DFT results

Compound & Space group & Case & Method & Remark & Result \\
\hline
As2 Ce1 Ru2 & I4/mmm & - & OFR2 & - & DOS within ~0.2 eV of EF 1.079 states/eV per atom; spin polarization around the Fermi energy 52.61 %; maximum atom-resolved spin moment 0.777 μ_B \\
Cu8 Ga1 & I4/mmm & - & DFT-LDA & - & DOS within ~0.2 eV of EF 0.324 states/eV per atom \\
Al5 Ni1 Pt1 Ru3 & P4mm & shear strain of +4.5% between the [001] and [100] directions & rev-vdW-DF2 & - & DOS within ~0.2 eV of EF 0.417 states/eV per atom \\
CuCN2 (copper(II) carbodiimide) & R-3m & uniaxial strain ∥ [0001]: -4.5%, transverse dimensions constant & r2SCAN meta-GGA & - & DOS within ~0.2 eV of EF 0.451 states/eV per atom; Fermi-surface average of vF 4.160 10⁵ m/s; total energy per atom referenced to zero strain 26.92 meV atom⁻¹; uniaxial stress σ (positive in tension) -19.15 GPa \\
alpha-ThSi2-type LaSi2 & I41/amd & - & r2SCAN meta-GGA & - & DOS within ~0.2 eV of EF 0.432 states/eV per atom \\
Mn2 Rh3 Sb1 & P-3m1 & - & DFT (PBEsol) & - & DOS within ~0.2 eV of EF 0.601 states/eV per atom; spin polarization around the Fermi energy -6.95 %; maximum atom-resolved spin moment 3.750 μ_B \\
As3 Ce2 Ir4 Mn1 & P-4m2 & - & r2SCAN meta-GGA & not the ground state; doubtful: the cell isn't fully relaxed & DOS within ~0.2 eV of EF 0.830 states/eV per atom; spin polarization around the Fermi energy 30.87 %; maximum atom-resolved spin moment 3.723 μ_B \\
NpOs2Si2 & I4/mmm & - & LDA (VWN) & - & DOS within ~0.2 eV of EF 2.300 states/eV per atom; spin polarization around the Fermi energy 74.37 %; maximum atom-resolved spin moment 3.195 μ_B \\
Zr2BN & Cmcm & - & r2SCAN meta-GGA & - & DOS within ~0.2 eV of EF 0.279 states/eV per atom; Hill-averaged shear modulus GH 128.7 GPa; E_VRH 320.6 GPa; ν (Hill average) 0.246; longitudinal acoustic velocity (polycrystalline average) 7.560 km/s; transverse wave speed cT in a polycrystalline solid 4.389 km/s \\
Hf1 Te4 W1 & Cm & same cell size and shape as WVTe4 & r2SCAN-L & - & DOS within ~0.2 eV of EF 0.599 states/eV per atom \\
Cu3 Mo4 & Fmmm & same cell size and shape as Mo4Ag3 & HSE06 hybrid DFT & - & DOS within ~0.2 eV of EF 0.662 states/eV per atom \\
N5 Ni1 Zr4 & I4/m & - & PBEsol+SOC & - & DOS within ~0.2 eV of EF 0.462 states/eV per atom; maximum atom-resolved spin moment 1.027 μ_B; maximum absolute m_orb over all atomic sites 0.157 μ_B \\